Simulation summary

## the second transition state in the aqueous cleavage of the In-As bond of In(OH)2(H2O)-AsH2 (a cluster model of InAs) by OH⁻, 4 further explicit waters, etchant at 1 mol/L, hydrolysis; at this point: H transfer
B3LYP-D4/C-PCM results
In–As distance to the leaving group: 4.072 Å
magnitude of the imaginary wavenumber: 1255 1/cm

## Pd atom occupying an Zr site in amorphous Ru50Zr50, averaged over sites
DFT-r2SCAN results
remark: not checked against measurements; a learned potential made the glass; only 1 site gave a value; sites were chosen for an easy hop of the host's atom
binding energy with an adjacent zirconium vacancy, positive when binding is favorable: 0.00 eV

## quartz-type GeO2, N_O-N_O, defect charge +1, electron spin 1/2, point symmetry ~C1
PBEsol on HSE06 geometries results
total germanium spin population: 0.03 electrons
total nitrogen spin population: 0.89 electrons
total oxygen spin population: 0.08 electrons

## Ge_1 on Pt(111)
r²SCAN+rVV10 results
remark: the program warned about an electronic state
closest Pt separation at the energetically most favourable adsorption site: 2.43 Å
zad − z_top(clean) at the lowest-energy site: 1.90 Å
QTAIM (Bader) charge at the minimum-energy site: 0.68 e
adatom spin moment magnitude (Hirshfeld) at the preferred adsorption site: 0.00 Bohr magnetons
relative energy of the hcp site with respect to the fcc site: 0.003 eV

## ordered AlSb0.125As0.875 (F-43m), K_Al, ordered alloy, 16e site, 4 As neighbours at a mean 2.48 Å, pure elements as reservoirs
r²SCAN with HSE06 band edges + a polaron self-interaction correction results
remark: not converged with the cell's size; not checked against measurements
formation energy for EF in the middle of the band gap: 3.09 eV
defect charge state q (EF at midgap): -1 e

## Pca2_1 Hf0.5Zr0.5O2(001) ferroelectric capacitor with Si-terminated CoSi2(001) electrodes under short-circuit boundary conditions, t = 10 cation layers, ordered alloy, fluorite CoSi2 strain-matched to the film, abrupt monodomain model, P = 0 for cubic fluorite
r²SCAN+rVV10 results
remark: not checked against measurements; the electrode is strained by up to 5.1%
normal component of the electric field within the film (negative if directed against the polarisation): 0.0 MV/cm

## Cl-for-O substitution in amorphous Ga-Zn oxide with 5 Ga to every 1 Zn
HISS results
remark: a learned potential made the glass; not checked against measurements; the sites that gave a value needn't be typical
site-to-site standard deviation of the oxygen vacancy filling energy (from ½Cl2, charge +2 → +1, EF at the conduction band minimum): 0.82 eV

## Cu (Fm-3m), random substitution of copper by bromine, 2.9 for every 100 atomic sites of the perfect crystal
LDA on PBEsol geometries results
N(EF): 0.29 states/(eV atom)

## adsorbed SiF4 on an unsupported WS2 monolayer, molecularly adsorbed at 0.72 per nm²
rev-vdW-DF2//r²SCAN+rVV10 results
remark: not checked against measurements
adsorption energy, defined as E(adsorbate/surface) − E(surface) − E(free adsorbate): -0.20 eV

## amorphous Ga-Zn-O with Ga:Zn = 1:5, O atom (bonded to 3 Ga; 2.72 Å from the defect) at an O vacancy (charge +2; the missing O was bonded to 2 Ga and 1 Zn; nearest metals Zn at 2.3 Å, Ga at 2.9 Å, Ga at 2.9 Å, Zn at 3.0 Å and Zn at 3.2 Å)
DFT-r2SCAN results
remark: such values missed their lab check; a learned potential made the glass; includes a lasting rearrangement of the glass
oxygen-17 quadrupolar coupling C_Q: 5.61 MHz
EFG tensor asymmetry: 0.66

## α-cristobalite SiO2(101) surface with 4.9 single silanol groups per nm², band of the bend of CH bonded to two C and Ru (mixed with the Si-O stretch of OH bonded to Ru and Si; the 5th highest in wavenumber of 5 such; 7 modes per cell) at the reacting site before the step O-Ru(C5H5)* + HCOOH → O-Ru(O2CH)* + CpH (earlier: RuCp2 binds at O-H and loses Cp as CpH), 1.6 nm² per periodic cell
r²SCAN+rVV10 results
remark: such values missed their lab check in r2SCAN+rVV10
harmonic band position averaged over modes with intensities as weights: 853 1/cm
harmonic vibrational frequency upon H-to-D isotopic substitution: 724 1/cm

## beta-Si3N4 (0001) (clean surface), N atom (in C8H19N2Si; bonded to C and Si, and to Si of the surface; N-C 1.49 Å, N-Si 1.75 Å, N-surface Si 1.71 Å) of reacted SiH2(NHtBu)2 (split into C8H19N2Si (on N and Si), H (on Si) and 2 × H (on N)), surface concentration Γ = 0.67 nm⁻²
r²SCAN+rVV10 results
remark: the surface is metastable, as it has a lower form; other products may be lower
height relative to the topmost heavy atom of the surface before adsorption: 1.3 Å

## beta-Ga2O3 (C2/m), P on O's site, on the O site with 3 Ga neighbours at a mean 1.91 Å, net spin 1 μB at charge 0 and 0 μB at charge -1
DFT-r2SCAN results
remark: one charge is never the lowest (negative U); the host also self-traps holes; such values missed their lab check
full width at half maximum of the emission band at 0 K for hole capture at charge -1: 0.46 eV

## Ti2AlN (P6_3/mmc), In_i
PBEsol on r²SCAN geometries results
remark: not checked against measurements; it pushes an atom of Al off its site
solution energy of In relative to bulk In: 2.58 eV

## a-In–Ga–Zn–O with cation ratio In:Ga:Zn = 2:3:1, Ga atom (bonded to 5 O; 3.66 Å from the defect) at interstitial H (charge -1; as H on metal; nearest metals In at 1.7 Å, In at 3.0 Å, Ga at 3.1 Å, Ga at 3.3 Å and Ga at 3.6 Å)
HSE06 on r²SCAN geometries results
remark: such values missed their lab check; a learned potential made the glass; usually not the lowest form at this charge
gallium-71 quadrupolar coupling C_Q: -7.8 MHz

## SiH3(NiPr2) on the fully Si–Cl terminated Si(111) surface, molecularly adsorbed at 0.87 per nm²
HSE06-D3//r²SCAN+rVV10 results
remark: not checked against measurements; the gap nearly closes, so it's sensitive to the cell and method
adsorption energy, defined as E(adsorbate/surface) − E(surface) − E(free adsorbate): -0.46 eV